DFT results

| formula | case | method | remark | NQCC C_Q for ¹⁷O [MHz] |
|---|---|---|---|---|
| a-In-Ga-O (cation ratio In:Ga = 1:1) | O atom (bonded to 2 In and 1 Ga at 1.92 to 2.15 Å), pristine, quenched model 6 | LAK on r²SCAN geometries | such values missed their lab check; a learned potential made the glass | 3.57 |